amorphous SiO2 with 4.1 OH per nm², reaction O-[C3H9Si]* + Hf(MeCp)2Me2 → O-Hf(MeCp)2Me* + [C3H9Si]Me (Hf(MeCp)2Me2 = dimethylbis(methylcyclopentadienyl)hafnium) at a full inhibitor layer of (dimethylamino)trimethylsilane (bound by SiMe3(NMe2) + H* → SiC3H9* + C2H7N; 2.8 per nm²), 1.45 nm² cell | r²SCAN+rVV10 (remark: one patch of a glass that a learned potential made; the slab has a lower form) | reacting Si-C distance at the transition state 2.07 Å | reacting Hf-O distance at the transition state 3.22 Å | reacting Si-O distance at the transition state 2.03 Å | reacting Hf-C distance at the transition state 2.53 Å
polar orthorhombic ZrO₂ (space group 29) with cation-site Fe at 18.8% and compensating O vacancies on 4.69% of the O sublattice, stress-free, single Zr₂₆Fe₆O₆₁ special quasirandom structure, collective polarization reversal through the nonpolar tetragonal intermediate | r²SCAN+rVV10 (remark: this method missed its lab check; includes an atom's hop to another site; probably an upper bound; an electronic state is unsure; real films switch at far lower fields) | forward-switching intrinsic E_c, from the steepest gradient of the energy–polarization path 7.8 MV/cm | theoretical intrinsic coercivity from the steepest slope of the polarization-reversal path, backward 18.1 MV/cm
Al replacing Ti at the (131) twin boundary in C54-phase TiSi₂, most stable site, one solute atom per 0.73 nm², with a the shortest axis and c the longest | DFT (r2SCAN) | shortest Al–Si interatomic distance involving the solute 2.53 Å | shortest Al–Ti interatomic distance involving the solute 2.95 Å | Bader charge of the aluminum solute 1.84 e | Voronoi polyhedral volume of the Al solute atom 14.3 Å³
surface vacancy in fcc Ir(210), ideal bulk termination | DFT (r2SCAN) (remark: not checked against measurements; this ideal face wouldn't be stable in equilibrium) | hTST prefactor for jumps in the [001] direction 18 THz | absolute value of the imaginary vibrational frequency at the transition state, along [001] 0.5 THz
the gas-phase dissociative ionization e⁻ + InFI → InI + F⁺ + 2 e⁻ | ωB97M-V//ωB97X-D3(BJ) (remark: not checked against measurements) | thermochemical onset at 0 K 20.33 eV
reaction SeO₂⁺(g) → SeO(g) + O⁺(g) | ωB97M-V//ωB97X-D3(BJ) (remark: not checked against measurements) | D(0 K) 6.19 eV
monoclinic hafnium oxide (P2₁/c), nickel dopant on a hafnium site (Ni_Hf), total magnetic moment 2 μB for q = +2 and 1 μB for q = +1 | HISS (remark: the same atoms are lower as another defect; the host itself traps this carrier about as well; this method missed its lab check) | (1+/2+) charge transition level above the VBM 0.81 eV | (1+/2+) charge transition level below the CBM 5.77 eV
amorphous In-Ga-Zn-O (In:Ga:Zn = 1:3:6), O atom (neighbours Ga at 1.87 Å (which has 3 O), Zn at 1.89 Å (3 O), Zn at 1.91 Å (4 O); 2.96 Å from the defect) at an O vacancy (charge +1; the missing O was bonded to 1 Ga and 3 Zn; nearest metals Zn at 1.8 Å, Ga at 1.8 Å, Zn at 2.4 Å, Zn at 2.7 Å and Zn at 3.3 Å) | DFT (r2SCAN) (remark: not checked against measurements; a learned potential made the glass; this form is never the stable one in HSE06) | isotropic component of the ¹⁷O hyperfine tensor -50.9 MHz | smallest-magnitude principal value of the ¹⁷O hyperfine tensor -41.8 MHz | intermediate-magnitude principal value of the ¹⁷O hyperfine tensor -42.0 MHz | ¹⁷O hyperfine tensor eigenvalue of greatest magnitude -68.7 MHz
reaction Rh(CH2CHCH2)3(g) + Al(C2H5)3(g) → RhAl(s) + 5/2 CH3CHCH2(g) + 15/4 C2H4(g) | RPBE//rev-vdW-DF2 (remark: this method missed its lab check, putting depositions too far uphill) | ΔE_rxn (electronic) -1.90 eV | ΔG at 200 °C with each gas at 1 bar -5.23 eV | ΔG at 300 °C with each gas at 1 bar -5.88 eV | ΔG at 400 °C with each gas at 1 bar -6.51 eV
Σ5 (001) twist grain boundary in C11b MoSi2 | RPBE (remark: not checked against measurements) | grain boundary energy per unit area 2.146 J/m²
step Ni(CH₃N(CH₃)CH₂CHN(CH₃)CH₃)* → Ni* + CH₃N(CH₃)CH₂CHN(CH₃)CH₃* on the Al/Ni-terminated NiAl(110) surface | harmonic transition-state theory on r²SCAN+rVV10//rev-vdW-DF2 (remark: the same calculation in rev-vdW-DF2 missed its lab check on barriers; the saddle has no imaginary mode on a rigid slab; DFT didn't follow the whole path) | log10 k_f(200 °C) in s⁻¹ -1.7 | log10 k_f(300 °C) in s⁻¹ 0.7 | log10 k_f(400 °C) in s⁻¹ 2.4 | log10 of the backward rate constant in site⁻¹ s⁻¹ at 300 °C and unit coverages 6.1
ZnF2(110), reaction Zn* + 2 F* + 2 SiCl4(g) → Zn vacancy + ZnCl2(g) + 2 SiFCl3(g) at a top Zn atom (originally bonded to 5 F), 1.65 nm² cell | RPBE//r²SCAN+rVV10 (remark: r2SCAN+rVV10 missed its lab check on which materials etch) | overall ΔE per removed atom -0.32 eV
single Au atom on free-standing monolayer 1H-WS₂ with a V_WS3 vacancy complex (one W and three neighbouring S, cut from the upper face), relaxed adsorption geometry, approach from above, periodic sheet of 77 atoms | r²SCAN+rVV10 | HOMO energy referenced to vacuum at the atom-bearing face -5.42 eV | LUMO energy relative to the vacuum level on the atom's side -5.08 eV
MoI₂(ads) → MoI(ads) + I(ads) on the Mo(321) surface | rev-vdW-DF2 (remark: DFT didn't follow the whole path) | transition-state Mo–I bond length for the bond being broken 2.91 Å | ν‡ (magnitude of the imaginary frequency, fixed slab) 16 cm-1 | transition-state net Bader charge of the adsorbate -0.74 e | zero-point energy contribution to the forward activation barrier 0.00 eV
elementary step SiI₂OCH(CH₂N(CH₃)₂)(CH₃)* → dmap* + SiI₂* on NiSi(111) with Ni/Si termination, dmap: 1-dimethylamino-2-propoxide | harmonic transition-state theory on RPBE//rev-vdW-DF2 | log10 k_f(200 °C) in s⁻¹ 5.3 | log10 k_f(300 °C) in s⁻¹ 6.5 | log10 k_f(400 °C) in s⁻¹ 7.4
LiTaO3 (R3c), LiNbO3-type structure, in compression along [0001], other stresses relaxed | DFT (r2SCAN) (remark: past the first instability in r2SCAN) | transverse strain perpendicular to the loading direction and to [21̄1̄0] at 14% compressive strain 4.6 % | transverse strain perpendicular to the loading direction and to [21̄1̄0] at 16% compressive strain 5.2 % | transverse strain perpendicular to the loading direction and to [21̄1̄0] at 18% compressive strain 5.8 % | transverse strain perpendicular to the loading direction and to [21̄1̄0] at 20% compressive strain 6.2 % | transverse strain perpendicular to the loading direction and to [21̄1̄0] at 22% compressive strain 6.3 % | transverse strain perpendicular to the loading direction and to [21̄1̄0] at 24% compressive strain 6.1 %
amorphous Ga-Zn mixed oxide with a molar Ga-to-Zn ratio of 1:1, Ga atom (neighbours O at 1.83, 1.83, 1.86 and 1.87 Å; nearest metal Zn at 3.12 Å; 4.72 Å from the defect) at an O vacancy (charge +1; the missing O was bonded to 2 Ga and 2 Zn; nearest metals Ga at 1.9 Å, Zn at 1.9 Å, Zn at 2.5 Å, Zn at 3.0 Å and Ga at 3.1 Å) | LAK on r²SCAN geometries (remark: not checked against measurements; a learned potential made the glass; the isotropic part lacks core polarization; this form is never the stable one in HSE06) | isotropic average Tr(A)/3 of the ⁶⁹Ga hyperfine tensor 128 MHz | principal hyperfine parameter A_ii(⁶⁹Ga), smallest by absolute value 123 MHz | gallium-69 principal hyperfine parameter A of intermediate magnitude 123 MHz | largest-magnitude ⁶⁹Ga A-tensor principal component 137 MHz
amorphous In-Ga-Zn-O (In:Ga:Zn = 5:1:6), In atom (bonded to 6 O at 2.03 to 2.47 Å), pristine, quenched model 4 | r²SCAN with semicore states (remark: such values missed their lab check, which had only other elements; a learned potential made the glass) | C_Q (e²qQ/h) of ¹¹⁵In -357 MHz
gaseous RhCp(PF3)⁻, doublet, anion of: (cyclopentadienyl)(trifluorophosphine)rhodium | ωB97X-D3(BJ) | minimum Rh–C distance between central atom and ligand 2.335 Å | max. central atom-ligand distance d(Rh-C) 2.365 Å | Rh-P internuclear distance 2.059 Å | Cp–Rh–P bond angle 151 deg
C (Fd-3m), Ca on C's site, charge -1, 1 unpaired electron | DFT (r2SCAN) | on-site force constant of Ca along the softest direction 17.4 eV/Å² | intermediate principal value of the onsite force-constant tensor Φ_ii of the calcium atom 28.3 eV/Å² | largest eigenvalue of the on-site force-constant matrix of Ca 47.8 eV/Å²
dipolar dissociation (DD) channel e⁻ + RuO₂I₂ → [RuO₂I]⁻ + I⁺ + e⁻ (gas phase) | r²SCAN-D4//ωB97X-D3(BJ) (remark: not checked against measurements; includes a large, rough spin-orbit shift) | thermochemical onset at 0 K 9.02 eV
gaseous IrCl(PF3)2, name: chlorobis(trifluorophosphine)iridium | ωB97M-V//ωB97X-D3(BJ) | Ir 5d contribution to the orbital occupied by the extra electron at the optimized anion geometry 42 % | P 3s contribution to the orbital occupied by the extra electron at the optimized anion geometry 18 % | P 3p contribution to the orbital occupied by the extra electron at the optimized anion geometry 15 % | Cl 3p contribution to the orbital occupied by the extra electron at the optimized anion geometry 9 % | F 2p contribution to the orbital occupied by the extra electron at the optimized anion geometry 7 % | fraction of the relaxed anion's excess-electron orbital outside the occupied free-atom shells 8 %
amorphous Ga-Zn mixed oxide with a molar Ga-to-Zn ratio of 1:2, Ga atom (bonded to 4 O; 3.97 Å from the defect) at an O vacancy (charge +2; the missing O was bonded to 4 Zn; nearest metals Zn at 2.2 Å, Zn at 2.6 Å, Zn at 3.0 Å, Ga at 3.1 Å and Zn at 3.2 Å) | DFT (r2SCAN) (remark: such values missed their lab check; a learned potential made the glass) | nuclear quadrupole coupling constant C_Q of ⁷¹Ga 10.3 MHz | electric field gradient asymmetry parameter 0.79
wurtzite AlN with Mg on 25% of the cation sites and Sn on 25% of the cation sites, stress-free, one quasi-random Al24Mg12Sn12N48 cell | hybrid DFT (HSE06) (remark: this method missed its lab check) | computed band-gap energy (counting any defect levels) 2.1 eV